Computed values

At the PBEsol level, CrHfSb$_{2}$ (#164) shows a density of states within about 0.4 eV of the Fermi level of 0.561 states/eV per atom and a largest spin moment on one atom of 2.763 μB. According to WC, mercury selenide (#152) (in the HgS lattice) has a density of states within about 0.4 eV of the Fermi level of 0.378 states/eV per atom. At the LDA level, O$_{8}$RuTiW$_{2}$ (#6) ((001) biaxial strain, ε = +1.5%) shows a density of states within about 0.4 eV of the Fermi level of 0.448 states/eV per atom. According to PBEsol, Si$_{4}$Ti$_{3}$Zr (#11) (+0.75% [010] uniaxial strain) (remark: doubtful: the average over energy may be far from the value at the Fermi level itself, and can even change the other way) has a density of states within about 0.4 eV of the Fermi level of 0.385 states/eV per atom. According to PBE, Fe$_{2}$MnSi (#166) (remark: doubtful) has a density of states within about 0.4 eV of the Fermi level of 0.737 states/eV per atom and a largest spin moment on one atom of 2.552 μB. At the PBE level, Al$_{2}$CoPt (#156) shows a density of states within about 0.4 eV of the Fermi level of 0.646 states/eV per atom, a spin polarisation near the Fermi level of -30.68 % and a largest spin moment on one atom of 1.872 μB. According to AM05, Co$_{3}$RuSi$_{8}$ (#12) (P = 4.5 GPa) has a density of states within about 0.4 eV of the Fermi level of 0.390 states/eV per atom. According to PBEsol, Co$_{4}$Fe$_{7}$Ni$_{3}$ (#123) (-2.25% uniaxial deformation along [001], cell otherwise fixed) has a density of states within about 0.4 eV of the Fermi level of 1.038 states/eV per atom, a spin polarisation near the Fermi level of -64.45 %, a largest spin moment on one atom of 2.692 μB and a uniaxial stress, positive in tension of -5.792 GPa. According to r2SCAN+rVV10, AlBNP (#38) (remark: doubtful) has a density of states within about 0.4 eV of the Fermi level of 0.106 states/eV per atom. At the PBEsol level, AsPTa$_{2}$ (#187) (ordered P$\bar{6}$m2 structure with 25% unlike-atom pairs) shows a density of states within about 0.4 eV of the Fermi level of 0.189 states/eV per atom. At the PBE level, TaNBr (P-3m1) shows a density of states within about 0.4 eV of the Fermi level of 0.519 states/eV per atom. According to PBE, Ba$_{3}$Mn$_{2}$O$_{9}$Ru (#160) has a density of states within about 0.4 eV of the Fermi level of 0.288 states/eV per atom, a spin polarisation near the Fermi level of -70.33 % and a largest spin moment on one atom of 2.506 μB. At the AM05 level, HfSe$_{8}$TiZr$_{2}$ (#21) shows a density of states within about 0.4 eV of the Fermi level of 0.282 states/eV per atom. According to PBEsol, Fe$_{2}$MnNi$_{5}$Pt$_{4}$ (#25) (+3% [100] uniaxial strain) has a density of states within about 0.4 eV of the Fermi level of 0.870 states/eV per atom, a spin polarisation near the Fermi level of -32.26 %, a largest spin moment on one atom of 3.484 μB, an energy relative to the unstrained cell of 6.346 meV/atom and a uniaxial stress, positive in tension of 5.582 GPa. According to r2SCAN+D3(BJ), Mo$_{2}$Re$_{2}$S$_{3}$Te$_{5}$ (#6) has a density of states within about 0.4 eV of the Fermi level of 0.174 states/eV per atom. According to PBE, L10 IrMn (P4/mmm) (+2.4% biaxial strain in the (110) plane) has a density of states within about 0.4 eV of the Fermi level of 1.128 states/eV per atom, a largest spin moment on one atom of 2.542 μB, an energy relative to the unstrained cell of 18.54 meV/atom and a mean in-plane stress, positive in tension of 8.925 GPa.